Calculated properties

We ran PBEsol on an ordered substitutional alloy with Te occupying 1/16 of the Cu sites in Cu (Fm-3m) (neutral Im-3m Cu15Te cell, [110] uniaxial tensile loading, all other stresses relaxed to zero) (remark: not checked against measurements; earlier instabilities weren't tested) and found that its ideal tensile strength (first peak of the true stress) is 3.91 GPa, its engineering tensile strain at the peak stress is 7.5 % and its change in the ideal tensile strength from the pure host's is -31.1 %.